Simulation summary

Crystal & Space group & Case & Theory & Result \\
\hline
c-indium sesquioxide & - & oxygen–indium divacancy, defect charge -1, In site with CN = 6, host d(In–O) = 2.13–2.23 Å & r2SCAN & In Bader charge (one atom, 4.1 Å from the defect center) 1.93 e; In Bader charge (one atom, 4.2 Å from the defect center) 1.94 e \\
SiC (carborundum) & P63mc & In on Si's site at the single Shockley stacking fault (4,2) on (0001), 6H polytype, Zhdanov symbol read towards the Si-terminated face, charge state q = -1 & r2SCAN & Bader charge on In at the site closest to the fault plane 1.24 e; shortest interatomic distance from In at the site adjacent to the fault plane (closest site) 2.121 Å; net atomic charge of In from Bader analysis, far from the fault 1.24 e; nearest-neighbor distance of In far from the fault 2.123 Å \\
InP (indium(III) phosphide) & - & substitutional Si impurity at the P site, charge -1, atom: In with 1 Si at 2.53 Å and 3 P at 2.58 Å, 2.5 Å from the defect & r2SCAN & net Bader charge on In in the ground state 0.65 e; In Bader charge variation ΔQ with respect to the perfect lattice -0.17 e \\
Cu (copper) & Fm-3m & In on Cu's site at the top of the slip by 1/2[1-10] on (110) & r2SCAN & Bader charge on In at the site closest to the fault plane 0.44 e; shortest interatomic distance from In at the site adjacent to the fault plane (closest site) 2.46 Å; net atomic charge of In from Bader analysis, far from the fault 0.42 e; nearest-neighbor distance of In far from the fault 2.611 Å; defect relaxation volume away from the fault, in the bulk-like region 9.6 Å^3 \\